Relaxed structures from a DFT study of B on Si's site next to Mg on Si's site in Si3N4 (P63/m)

They can include metastable forms and reference structures, such as a clean host or a free molecule. Learned potentials proposed many of the starting structures, and made any amorphous part.

A periodic cell (BMgN96Si70, net moment 1 μB), relaxed in HSE06:
168
Lattice="0 -13.1593 0 11.3963 -6.5797 0 -3.7988 6.5797 11.6104" pbc="T T T"
N 8.612 -15.322 0.709
Si 5.386 -14.706 0.709
Si 10.015 -14.309 0.701
N 5.113 -12.998 0.68
N 1.358 -11.195 0.722
N 8.979 -11.22 0.702
Si 7.366 -10.663 0.722
Si -0.222 -10.477 0.711
N -0.004 -8.766 0.701
N 4.793 -8.791 0.748
Si 1.583 -8.104 0.733
N 1.423 -6.385 0.731
N 8.972 -6.373 0.729
N 5.166 -4.614 0.739
Si 3.579 -3.917 0.734
N 1.093 -2.22 0.703
N 3.809 -2.213 0.731
Si 2.444 -1.159 0.722
Si 9.328 -8.052 0.765
Si 6.085 -7.693 0.891
N 7.546 -8.879 1.265
N 10.151 -8.627 2.041
Si 5.075 -12.097 2.148
N 6.555 -11.241 2.103
N 7.566 -4.364 2.129
N 10.367 -17.529 2.154
Si 7.802 -15.82 2.164
N 6.226 -15.099 2.169
N 2.392 -13.364 2.181
N 9.991 -13.366 2.159
Si 2.174 -11.645 2.184
Si 9.859 -11.638 2.156
N 3.776 -10.969 2.197
Si 3.986 -9.259 2.202
N 2.41 -8.566 2.186
Si 1.409 -5.453 2.188
Si 8.961 -5.393 2.209
Si 5.985 -5.022 2.214
N 0.046 -4.419 2.18
N 2.794 -4.42 2.189
Si 0.272 -2.7 2.168
N 5.963 -6.773 2.339
N 7.636 -9.003 2.692
Si 7.373 -10.663 3.47
N 8.609 -15.333 3.621
Si 5.38 -14.69 3.628
Si 10.011 -14.312 3.619
N 5.149 -12.975 3.629
N 1.35 -11.199 3.64
N 8.988 -11.203 3.605
Si -0.239 -10.489 3.633
N -0.01 -8.773 3.624
N 4.824 -8.653 3.627
Si 1.576 -8.114 3.638
B 5.62 -7.411 3.647
N 1.443 -6.396 3.635
N 8.964 -6.214 3.638
N 5.173 -4.515 3.64
Si 3.57 -3.88 3.639
N 3.788 -2.177 3.638
Mg 9.214 -8.099 3.662
N 1.045 -2.201 3.651
Si 2.407 -1.147 3.651
N 6.006 -6.798 4.941
Si 5.166 -11.99 5.046
N 6.584 -10.938 4.979
Si 2.198 -11.636 5.093
N 3.796 -10.947 5.052
Si 4.008 -9.237 5.076
N 2.419 -8.559 5.083
N -1.409 -6.781 5.069
Si 1.402 -5.441 5.079
Si 8.97 -5.397 5.075
Si -1.564 -5.047 5.079
Si 5.994 -5.043 5.061
N 0.032 -4.418 5.075
N 2.789 -4.404 5.088
N 7.57 -4.366 5.127
Si 0.233 -2.691 5.127
Si 7.804 -2.668 5.082
N 6.232 -1.941 5.074
N 2.392 -0.198 5.112
N -1.024 2.216 5.107
N -1.301 -2.086 5.269
N 7.597 -8.74 6.388
Si 6.189 -7.726 6.425
N 8.611 -15.319 6.533
N 5.231 -12.926 6.505
N 8.953 -11.213 6.517
Si -0.21 -10.478 6.548
Si 7.398 -10.457 6.465
N 0.003 -8.763 6.544
N 4.814 -8.768 6.519
Si 1.591 -8.1 6.536
Si 9.226 -8.089 6.543
Si -1.38 -7.727 6.525
N 1.43 -6.378 6.535
N 8.989 -6.36 6.538
N 5.166 -4.608 6.524
Si 3.59 -3.894 6.535
Si 5.405 -1.496 6.521
N 1.376 -11.194 6.557
N 1.086 -2.211 6.579
N 3.824 -2.179 6.561
Si 2.436 -1.154 6.57
N 6.581 -10.953 7.931
N 6.186 -6.792 7.912
Si 5.19 -11.987 7.961
N 3.799 -10.967 7.975
Si 4.011 -9.255 7.972
N 2.427 -8.557 7.982
N -1.402 -6.784 7.981
Si 1.374 -5.418 7.973
Si -1.6 -5.061 7.973
Si 6.011 -5.066 7.956
N -0.009 -4.381 7.985
N 2.78 -4.395 7.988
N 7.594 -4.38 7.999
Si 0.207 -2.661 7.994
Si 7.806 -2.668 7.983
N -1.373 -1.951 8.032
N 6.221 -1.955 7.979
N 2.414 -0.216 8.041
Si -2.423 1.155 7.985
Si 2.214 1.508 8.007
N -1.015 2.174 7.999
Si 7.381 -10.48 9.402
N 0.002 -8.783 9.442
N 4.821 -8.753 9.416
N 7.597 -8.769 9.397
Si 1.589 -8.104 9.426
Si -1.379 -7.738 9.43
Si 6.22 -7.731 9.381
N 1.403 -6.378 9.417
N -2.441 -4.62 9.425
N 5.172 -4.624 9.416
Si 3.595 -3.919 9.43
Si 5.392 -1.502 9.427
N -2.406 0.212 9.446
N 5.211 0.217 9.415
Si -0.208 2.658 9.449
N -2.79 4.413 9.435
N 1.016 -2.175 9.466
Si -2.213 -1.507 9.451
Si 2.415 -1.166 9.501
N 1.375 1.932 9.467
N 3.803 -2.201 9.552
N 6.195 -6.791 10.847
Si 5.178 -12.005 10.878
N 3.8 -10.971 10.873
N 6.575 -10.982 10.863
Si 4.017 -9.254 10.87
N 2.433 -8.553 10.872
N -1.407 -6.787 10.881
Si 1.335 -5.446 10.865
Si -1.612 -5.07 10.88
Si 6.021 -5.073 10.855
N -0.02 -4.39 10.886
N 2.765 -4.422 10.874
N 7.596 -4.386 10.894
Si 0.188 -2.682 10.891
Si 7.818 -2.674 10.896
N -1.382 -1.971 10.901
N 6.209 -1.964 10.871
Si -2.421 1.152 10.894
Si 2.218 1.508 10.923
N -1.016 2.159 10.894
N 2.417 -0.247 11.001

A periodic cell (BMgN96Si70, charge -2, net moment 1 μB), relaxed in HSE06:
168
Lattice="0 -13.1593 0 11.3963 -6.5797 0 -3.7988 6.5797 11.6104" pbc="T T T"
N 8.615 -15.328 0.715
Si 5.368 -14.692 0.715
Si 10.025 -14.31 0.708
N 5.111 -12.998 0.687
N 1.365 -11.196 0.728
N 8.981 -11.19 0.704
Si -0.205 -10.471 0.727
Si 7.363 -10.527 0.701
N 0.014 -8.765 0.707
N 4.804 -8.737 0.726
Si 1.61 -8.1 0.733
Si 9.173 -8.1 0.74
N 1.417 -6.377 0.721
N 9.01 -6.368 0.738
N 5.178 -4.631 0.737
Si 3.594 -3.932 0.732
N 1.005 -2.161 0.73
N 3.784 -2.22 0.726
Si 2.419 -1.156 0.733
N 7.593 -8.785 0.777
Si 6.209 -7.737 0.807
N 6.453 -11.03 1.969
Si 5.141 -12.011 2.139
N 0.015 -4.377 2.136
N 10.371 -17.514 2.17
Si 7.798 -15.823 2.171
N 6.217 -15.114 2.17
N 2.376 -13.362 2.181
N 10.009 -13.371 2.152
Si 2.194 -11.631 2.189
Si 9.801 -11.635 2.192
N 3.762 -10.954 2.195
Si 4.064 -9.241 2.214
N 2.444 -8.542 2.182
N 10.009 -8.525 2.193
Si 1.375 -5.421 2.171
Si 8.987 -5.391 2.176
Si 6.007 -5.109 2.201
N 2.787 -4.418 2.178
N 7.589 -4.382 2.171
Si 0.195 -2.67 2.183
N 6.15 -6.818 2.27
N 8.61 -15.321 3.624
Si 5.38 -14.654 3.627
Si 10.018 -14.292 3.621
N 5.165 -12.947 3.627
N 1.335 -11.206 3.636
N 9.073 -11.21 3.623
Si -0.223 -10.464 3.636
Mg 7.262 -10.446 3.624
N 0.005 -8.757 3.627
N 4.906 -8.698 3.626
N 7.502 -8.46 3.626
Si 1.603 -8.091 3.625
Si 9.181 -8.002 3.63
B 6.163 -7.66 3.625
N 1.399 -6.367 3.623
N 9.123 -6.286 3.632
N 5.179 -4.581 3.623
Si 3.595 -3.905 3.622
N 1.01 -2.168 3.631
N 3.791 -2.189 3.628
Si 2.413 -1.148 3.635
Si 4.063 -9.241 5.039
N 6.15 -6.819 4.98
Si 6.008 -5.109 5.045
Si 5.14 -12.01 5.115
Si 2.193 -11.632 5.083
N 3.76 -10.955 5.068
N 2.443 -8.544 5.067
N -1.388 -6.791 5.09
Si 1.375 -5.421 5.075
Si 8.987 -5.391 5.088
Si -1.595 -5.053 5.053
N 0.016 -4.377 5.116
N 2.788 -4.418 5.064
N 7.59 -4.382 5.079
Si 0.196 -2.669 5.08
Si 7.798 -2.665 5.077
N 6.217 -1.954 5.083
N -1.387 -1.945 5.067
N 2.376 -0.203 5.09
N -1.025 2.224 5.102
N 6.453 -11.03 5.278
Si 6.209 -7.738 6.443
N 8.615 -15.329 6.533
N 1.362 -11.201 6.547
N 8.981 -11.187 6.54
Si -0.206 -10.472 6.548
Si 7.362 -10.526 6.546
N 0.012 -8.765 6.547
N 7.593 -8.785 6.474
N 4.803 -8.738 6.526
Si 1.608 -8.099 6.516
Si 9.174 -8.101 6.521
Si -1.373 -7.73 6.531
N 1.415 -6.377 6.523
N 9.013 -6.369 6.526
N 5.181 -4.63 6.508
Si 3.596 -3.932 6.509
N 1.006 -2.159 6.533
N 3.786 -2.219 6.531
Si 5.369 -1.531 6.539
Si 2.421 -1.156 6.542
N 5.11 -12.996 6.569
N 6.208 -6.798 7.934
Si 5.179 -12.014 7.988
N 3.8 -10.967 7.988
N 6.588 -11.008 8.036
Si 4.014 -9.253 7.965
N 2.425 -8.556 7.977
N -1.405 -6.786 7.989
Si 1.379 -5.431 7.973
Si -1.59 -5.057 7.979
Si 6.018 -5.078 7.955
N 0.006 -4.386 7.995
N 2.787 -4.422 7.956
N 7.604 -4.389 7.974
Si 0.21 -2.671 7.985
Si 7.808 -2.674 7.982
N -1.378 -1.968 7.976
N 6.221 -1.977 7.988
N 2.386 -0.213 8.004
Si -2.417 1.15 7.98
Si 2.214 1.512 7.991
N -1.018 2.175 7.994
N -0.002 -8.78 9.44
N 7.6 -8.78 9.418
N 4.814 -8.747 9.422
Si 1.588 -8.103 9.425
Si -1.38 -7.734 9.437
Si 6.223 -7.736 9.397
N 1.4 -6.384 9.418
N -2.413 -4.61 9.446
N 5.186 -4.621 9.405
Si 3.599 -3.924 9.401
N 1.015 -2.17 9.439
N 3.8 -2.204 9.439
Si -2.208 -1.526 9.431
Si 5.386 -1.523 9.441
N -2.388 0.199 9.43
N 5.202 0.198 9.449
N 1.376 1.956 9.447
Si -0.206 2.665 9.444
N -2.786 4.408 9.437
Si 7.394 -10.497 9.452
Si 2.422 -1.159 9.463
N 2.793 -4.43 10.82
Si 5.181 -12.008 10.894
N 3.803 -10.967 10.883
N 6.58 -10.983 10.9
Si 4.011 -9.251 10.875
N 2.421 -8.559 10.877
N -1.417 -6.789 10.888
N 6.199 -6.79 10.855
Si 1.383 -5.435 10.878
Si -1.581 -5.062 10.895
Si 6.007 -5.064 10.874
N 0.006 -4.387 10.89
N 7.602 -4.388 10.866
Si 0.217 -2.673 10.898
Si 7.803 -2.673 10.891
N -1.371 -1.973 10.881
N 6.218 -1.97 10.895
N 2.406 -0.219 10.925
Si -2.422 1.148 10.883
Si 2.217 1.503 10.901
N -1.015 2.16 10.888

A periodic cell (BMgN96Si70, charge -3), relaxed in HSE06:
168
Lattice="0 -13.1593 0 11.3963 -6.5797 0 -3.7988 6.5797 11.6104" pbc="T T T"
N 8.615 -15.326 0.715
Si 5.37 -14.691 0.715
Si 10.026 -14.308 0.71
N 5.111 -12.998 0.686
N 1.365 -11.195 0.728
N 8.979 -11.191 0.703
Si -0.207 -10.471 0.73
Si 7.361 -10.516 0.696
N 0.015 -8.764 0.711
N 7.589 -8.787 0.691
N 4.807 -8.74 0.726
Si 1.612 -8.101 0.734
Si 9.166 -8.111 0.75
N 1.418 -6.376 0.72
N 9.009 -6.372 0.74
N 5.18 -4.614 0.73
Si 3.594 -3.929 0.73
N 1.009 -2.167 0.729
N 3.784 -2.216 0.725
Si 2.416 -1.157 0.733
Si 6.218 -7.735 0.81
N 6.464 -11.032 1.969
Si 5.151 -12.006 2.14
N 0.014 -4.378 2.136
N 10.369 -17.511 2.17
Si 7.8 -15.828 2.172
N 6.22 -15.111 2.169
N 2.371 -13.363 2.181
N 10.011 -13.37 2.152
Si 2.197 -11.631 2.189
Si 9.793 -11.63 2.196
N 3.764 -10.958 2.19
Si 4.073 -9.241 2.219
N 2.445 -8.545 2.181
N 10.01 -8.53 2.192
Si 1.372 -5.418 2.171
Si 8.986 -5.404 2.185
Si 6.005 -5.114 2.196
N 2.789 -4.419 2.176
N 7.59 -4.382 2.169
Si 0.182 -2.664 2.184
N 6.135 -6.806 2.252
N 8.61 -15.319 3.624
Si 5.381 -14.652 3.626
Si 10.019 -14.29 3.622
N 5.166 -12.946 3.627
N 1.336 -11.205 3.635
N 9.057 -11.22 3.623
Si -0.226 -10.466 3.636
Mg 7.253 -10.361 3.624
N 0.006 -8.758 3.629
N 4.909 -8.716 3.626
N 7.516 -8.445 3.624
Si 1.606 -8.093 3.624
Si 9.094 -8.037 3.63
B 6.26 -7.687 3.625
N 1.4 -6.368 3.622
N 9.144 -6.288 3.632
N 5.184 -4.57 3.622
Si 3.599 -3.905 3.621
N 1.013 -2.175 3.631
N 3.791 -2.187 3.625
Si 2.408 -1.152 3.634
Si 4.072 -9.241 5.033
N 6.136 -6.806 4.997
Si 6.006 -5.114 5.049
Si 5.149 -12.006 5.115
Si 2.195 -11.632 5.081
N 3.762 -10.958 5.073
N 2.444 -8.546 5.068
N -1.386 -6.79 5.091
Si 1.373 -5.418 5.073
Si 8.987 -5.404 5.079
Si -1.603 -5.048 5.05
N 0.014 -4.377 5.114
N 2.79 -4.42 5.063
N 7.591 -4.382 5.081
Si 0.183 -2.663 5.078
Si 7.799 -2.669 5.076
N -1.386 -1.95 5.068
N 6.22 -1.95 5.083
N 2.371 -0.204 5.089
N -1.027 2.227 5.104
N 6.463 -11.031 5.279
Si 6.219 -7.736 6.44
N 8.616 -15.328 6.533
N 1.362 -11.199 6.545
N 8.978 -11.189 6.543
Si -0.208 -10.472 6.545
N 4.806 -8.74 6.526
Si 1.61 -8.1 6.514
Si 9.167 -8.113 6.512
Si -1.372 -7.728 6.53
N 1.415 -6.378 6.521
N 9.014 -6.372 6.526
N 5.184 -4.612 6.513
Si 3.597 -3.929 6.508
N 1.01 -2.165 6.534
N 3.785 -2.216 6.524
Si 5.369 -1.531 6.538
Si 2.417 -1.157 6.539
N 5.11 -12.996 6.569
Si 7.36 -10.515 6.552
N 0.013 -8.765 6.55
N 7.59 -8.787 6.559
N 6.2 -6.794 7.941
Si 5.179 -12.016 7.99
N 3.799 -10.968 7.989
N 6.588 -11.016 8.043
Si 4.018 -9.253 7.961
N 2.426 -8.556 7.977
N -1.405 -6.786 7.99
Si 1.378 -5.431 7.971
Si -1.591 -5.055 7.978
Si 6.016 -5.076 7.956
N 0.006 -4.387 7.995
N 2.787 -4.425 7.954
N 7.605 -4.389 7.976
Si 0.209 -2.669 7.984
Si 7.808 -2.675 7.981
N -1.374 -1.967 7.978
N 6.224 -1.974 7.988
N 2.381 -0.212 8
Si -2.418 1.145 7.975
Si 2.213 1.513 7.988
N -1.019 2.175 7.992
N -0.002 -8.78 9.44
N 7.6 -8.78 9.441
N 4.815 -8.748 9.422
Si 1.589 -8.104 9.423
Si -1.381 -7.734 9.437
Si 6.224 -7.734 9.397
N 1.396 -6.386 9.415
N -2.414 -4.61 9.447
N 5.187 -4.615 9.407
Si 3.597 -3.922 9.399
N 1.017 -2.174 9.439
N 3.799 -2.204 9.414
Si -2.207 -1.529 9.43
Si 5.385 -1.525 9.443
N -2.388 0.198 9.429
N 1.376 1.961 9.443
Si -0.207 2.664 9.441
N -2.783 4.406 9.436
Si 7.391 -10.497 9.456
Si 2.422 -1.158 9.462
N 5.197 0.196 9.452
N 2.793 -4.439 10.814
Si 5.179 -12.013 10.9
N 3.802 -10.967 10.881
N 6.578 -10.986 10.903
Si 4.013 -9.253 10.875
N 2.423 -8.557 10.875
N -1.418 -6.789 10.888
N 6.198 -6.788 10.857
Si 1.384 -5.436 10.877
Si -1.582 -5.061 10.895
Si 6.005 -5.061 10.877
N 0.006 -4.389 10.887
N 7.602 -4.388 10.865
Si 0.221 -2.673 10.901
Si 7.802 -2.671 10.892
N -1.369 -1.973 10.882
N 6.222 -1.968 10.894
N 2.396 -0.214 10.916
Si -2.423 1.148 10.881
Si 2.215 1.503 10.899
N -1.015 2.16 10.886

A periodic cell (BMgN96Si70, net moment 1 μB), relaxed in DD-r2SCAN (24.8% exact exchange):
168
Lattice="0 -13.1054 0 11.3496 -6.5527 0 -3.7832 6.5527 11.5686" pbc="T T T"
N 8.576 -15.261 0.708
Si 5.364 -14.643 0.708
Si 9.974 -14.253 0.7
N 5.095 -12.941 0.679
N 1.356 -11.151 0.721
N 8.946 -11.175 0.701
Si 7.341 -10.62 0.721
Si -0.217 -10.435 0.71
N 4.774 -8.757 0.747
N -0.002 -8.731 0.701
Si 1.577 -8.069 0.732
N 1.419 -6.357 0.729
N 8.936 -6.345 0.727
N 5.149 -4.596 0.737
Si 3.569 -3.902 0.732
N 1.087 -2.213 0.702
N 3.795 -2.204 0.73
Si 2.432 -1.158 0.721
Si 9.289 -8.017 0.765
Si 6.061 -7.665 0.887
N 7.517 -8.84 1.254
N 10.109 -8.59 2.035
N 10.327 -17.457 2.148
Si 5.059 -12.045 2.142
Si 9.821 -11.593 2.15
N 6.532 -11.191 2.098
N 7.536 -4.346 2.124
Si 7.768 -15.755 2.157
N 6.199 -15.037 2.163
N 2.382 -13.313 2.175
N 9.952 -13.314 2.153
Si 2.166 -11.601 2.178
N 3.762 -10.925 2.189
Si 3.969 -9.223 2.195
N 2.4 -8.53 2.179
Si 1.407 -5.429 2.181
Si 8.926 -5.37 2.202
Si 5.963 -5.004 2.206
N 0.048 -4.402 2.174
N 2.786 -4.401 2.182
Si 0.268 -2.688 2.162
N 5.942 -6.748 2.328
N 7.603 -8.962 2.688
Si 7.345 -10.624 3.463
N 8.573 -15.271 3.609
Si 5.359 -14.627 3.617
Si 9.97 -14.256 3.607
N 5.13 -12.919 3.617
N 1.348 -11.155 3.628
N 8.955 -11.155 3.593
Si -0.234 -10.447 3.621
N -0.008 -8.737 3.613
N 4.805 -8.624 3.615
Si 1.571 -8.079 3.626
B 5.598 -7.383 3.635
N 1.438 -6.368 3.623
N 8.927 -6.185 3.626
N 5.155 -4.499 3.628
Si 3.56 -3.865 3.627
N 1.041 -2.194 3.639
N 3.774 -2.169 3.626
Si 2.396 -1.145 3.639
Mg 9.18 -8.061 3.65
N 5.983 -6.771 4.927
Si 5.146 -11.941 5.03
N 3.781 -10.903 5.036
N 6.559 -10.895 4.964
Si 5.972 -5.024 5.045
Si 2.19 -11.592 5.076
Si 3.991 -9.2 5.059
N 2.409 -8.523 5.066
N -1.402 -6.756 5.052
Si 1.399 -5.417 5.062
Si 8.935 -5.374 5.059
Si -1.556 -5.03 5.062
N 0.033 -4.4 5.058
N 2.781 -4.386 5.071
N 7.54 -4.348 5.11
Si 0.231 -2.68 5.109
Si 7.771 -2.656 5.066
N 6.205 -1.933 5.057
N 2.384 -0.201 5.095
N -1.017 2.207 5.09
N -1.294 -2.073 5.252
Si 7.372 -10.416 6.444
N 7.567 -8.706 6.367
Si 6.164 -7.697 6.404
N 8.575 -15.258 6.512
N 5.21 -12.872 6.484
N 8.92 -11.168 6.494
N 1.374 -11.15 6.534
Si -0.206 -10.436 6.525
N 0.004 -8.728 6.521
N 4.794 -8.734 6.497
Si 1.585 -8.065 6.514
Si 9.189 -8.053 6.52
Si -1.375 -7.698 6.503
N 1.425 -6.35 6.513
N 8.953 -6.331 6.517
N 5.148 -4.589 6.503
Si 3.58 -3.879 6.513
N 3.809 -2.171 6.538
Si 5.383 -1.489 6.5
Si 2.425 -1.152 6.547
N 1.081 -2.204 6.557
Si 5.171 -11.937 7.935
N 3.785 -10.923 7.948
N 6.557 -10.908 7.905
Si 3.993 -9.218 7.945
N 6.162 -6.767 7.886
Si 1.372 -5.394 7.945
Si -1.591 -5.044 7.946
Si 5.989 -5.048 7.93
N 2.417 -8.521 7.954
N -1.395 -6.759 7.954
N -0.007 -4.364 7.957
N 2.772 -4.376 7.961
N 7.564 -4.362 7.971
Si 0.205 -2.65 7.967
Si 7.773 -2.657 7.956
N -1.368 -1.943 8.004
N 6.194 -1.947 7.953
N 2.405 -0.218 8.013
Si -2.41 1.153 7.958
Si 2.206 1.499 7.979
N -1.008 2.167 7.972
Si 6.194 -7.702 9.35
Si 7.355 -10.439 9.371
N 0.003 -8.747 9.409
N 4.8 -8.719 9.383
N 7.567 -8.734 9.365
Si 1.583 -8.069 9.394
Si -1.374 -7.709 9.398
N 1.399 -6.35 9.385
N -2.427 -4.603 9.392
N 5.154 -4.606 9.384
Si 3.584 -3.904 9.398
N 1.012 -2.168 9.434
Si -2.203 -1.499 9.417
Si 5.37 -1.495 9.396
N -2.394 0.213 9.413
N 5.191 0.218 9.383
N 1.372 1.923 9.434
Si -0.203 2.647 9.416
N -2.779 4.393 9.403
N 3.789 -2.193 9.518
Si 2.405 -1.163 9.468
Si 5.16 -11.954 10.841
N 3.785 -10.926 10.835
N 6.551 -10.936 10.825
Si 3.999 -9.216 10.832
N 2.422 -8.517 10.835
N -1.4 -6.762 10.843
N 6.171 -6.765 10.81
Si 1.333 -5.422 10.828
Si -1.604 -5.052 10.842
Si 5.999 -5.055 10.818
N -0.019 -4.373 10.848
N 2.757 -4.403 10.837
N 6.182 -1.956 10.835
N 7.566 -4.369 10.856
Si 0.186 -2.671 10.853
Si 7.785 -2.664 10.858
N -1.377 -1.963 10.862
Si -2.408 1.148 10.857
Si 2.211 1.499 10.884
N -1.009 2.152 10.856
N 2.409 -0.248 10.962

A periodic cell (BMgN96Si70, charge -2, net moment 1 μB), relaxed in DD-r2SCAN (24.8% exact exchange):
168
Lattice="0 -13.1054 0 11.3496 -6.5527 0 -3.7832 6.5527 11.5686" pbc="T T T"
N 8.578 -15.265 0.713
Si 5.346 -14.628 0.713
Si 9.983 -14.252 0.706
N 5.091 -12.941 0.685
N 1.362 -11.15 0.725
N 8.948 -11.144 0.701
Si 7.337 -10.482 0.699
Si -0.201 -10.429 0.725
N 0.015 -8.728 0.705
N 4.783 -8.703 0.723
Si 1.602 -8.063 0.73
Si 9.135 -8.064 0.736
N 1.411 -6.347 0.718
N 8.974 -6.339 0.735
N 5.159 -4.611 0.734
Si 3.582 -3.914 0.729
N 1 -2.154 0.727
N 3.769 -2.209 0.724
Si 2.407 -1.152 0.73
N 7.563 -8.748 0.773
Si 6.183 -7.707 0.803
N 6.43 -10.984 1.962
N 9.969 -13.318 2.144
Si 5.122 -11.959 2.132
N 0.016 -4.359 2.129
N 10.332 -17.442 2.162
Si 7.764 -15.757 2.164
N 6.19 -15.051 2.162
N 2.366 -13.309 2.173
Si 2.186 -11.585 2.181
Si 9.762 -11.589 2.184
N 3.747 -10.909 2.186
Si 4.044 -9.202 2.205
N 2.432 -8.506 2.174
N 9.967 -8.488 2.184
Si 1.372 -5.396 2.163
Si 8.952 -5.366 2.168
Si 5.983 -5.088 2.192
N 2.778 -4.397 2.17
N 7.559 -4.363 2.164
Si 0.193 -2.658 2.175
N 6.126 -6.79 2.258
N 8.573 -15.258 3.611
Si 5.357 -14.591 3.614
Si 9.976 -14.235 3.609
N 5.144 -12.891 3.614
N 1.333 -11.16 3.623
N 9.041 -11.165 3.61
Si -0.219 -10.421 3.622
Mg 7.236 -10.41 3.611
N 0.005 -8.721 3.614
N 4.882 -8.665 3.613
N 7.476 -8.43 3.613
Si 1.595 -8.055 3.612
Si 9.149 -7.967 3.617
B 6.137 -7.629 3.613
N 1.394 -6.338 3.61
N 9.083 -6.259 3.618
N 5.16 -4.563 3.61
Si 3.583 -3.888 3.609
N 1.004 -2.16 3.618
N 3.775 -2.18 3.615
Si 2.402 -1.145 3.622
Si 4.043 -9.202 5.022
N 2.431 -8.507 5.05
N 6.126 -6.79 4.966
Si 5.984 -5.088 5.028
Si -1.587 -5.034 5.036
N 2.779 -4.397 5.046
N -1.381 -1.935 5.05
Si 5.121 -11.958 5.096
Si 2.185 -11.586 5.064
N 3.745 -10.909 5.05
N -1.382 -6.765 5.072
Si 1.372 -5.396 5.057
Si 8.952 -5.367 5.069
N 0.017 -4.358 5.097
N 7.56 -4.363 5.06
Si 0.195 -2.657 5.062
Si 7.764 -2.652 5.059
N 6.19 -1.944 5.065
N 2.367 -0.204 5.072
N -1.018 2.216 5.083
N 6.43 -10.984 5.26
Si 6.183 -7.708 6.421
N 8.578 -15.267 6.509
N 5.09 -12.94 6.545
N 1.359 -11.155 6.523
N 8.947 -11.141 6.518
Si 7.336 -10.481 6.522
Si -0.203 -10.429 6.524
N 0.012 -8.729 6.523
N 4.783 -8.704 6.503
N 7.563 -8.747 6.452
Si 1.601 -8.063 6.493
Si 9.136 -8.065 6.498
Si -1.369 -7.699 6.507
N 1.41 -6.348 6.5
N 8.977 -6.34 6.503
N 5.163 -4.61 6.485
Si 3.584 -3.915 6.486
N 1.001 -2.152 6.51
N 3.771 -2.209 6.507
Si 5.346 -1.521 6.515
Si 2.409 -1.152 6.518
Si 3.995 -9.214 7.937
N 2.413 -8.519 7.949
N 6.182 -6.772 7.906
Si 1.376 -5.406 7.944
Si 5.995 -5.058 7.926
N 2.778 -4.401 7.928
N 7.574 -4.37 7.945
N -1.373 -1.959 7.948
Si 5.161 -11.962 7.959
N 6.564 -10.96 8.007
N 3.785 -10.922 7.959
N -1.399 -6.76 7.96
Si -1.581 -5.038 7.951
N 0.007 -4.367 7.966
Si 0.207 -2.659 7.956
Si 7.773 -2.662 7.953
N 6.194 -1.967 7.959
N 2.377 -0.214 7.974
Si -2.404 1.148 7.952
Si 2.206 1.504 7.962
N -1.011 2.169 7.965
Si 7.367 -10.454 9.418
N -0.002 -8.743 9.406
N 4.793 -8.712 9.388
N 7.57 -8.743 9.385
Si 1.582 -8.066 9.391
Si -1.376 -7.703 9.403
Si 6.196 -7.705 9.363
N 1.395 -6.354 9.384
N -2.401 -4.592 9.412
N 5.168 -4.601 9.371
Si 3.587 -3.907 9.368
N 1.009 -2.162 9.405
N 3.785 -2.194 9.404
Si -2.199 -1.516 9.398
Si 5.364 -1.513 9.407
Si 2.411 -1.156 9.429
N -2.378 0.202 9.396
N 5.181 0.2 9.415
N 1.373 1.948 9.413
Si -0.202 2.654 9.409
N -2.776 4.389 9.402
N 3.788 -10.921 10.844
Si 3.992 -9.212 10.836
N 2.41 -8.522 10.838
N -1.41 -6.763 10.849
N 6.175 -6.763 10.817
Si 1.38 -5.41 10.839
Si 5.984 -5.044 10.835
N 2.784 -4.409 10.782
N 7.572 -4.369 10.827
N -1.367 -1.963 10.842
Si -2.409 1.146 10.843
N -1.008 2.153 10.848
Si 5.162 -11.956 10.854
N 6.556 -10.936 10.86
Si -1.574 -5.043 10.855
N 0.006 -4.369 10.85
Si 0.214 -2.661 10.858
Si 7.769 -2.661 10.851
N 6.191 -1.96 10.856
N 2.396 -0.219 10.884
Si 2.209 1.495 10.862
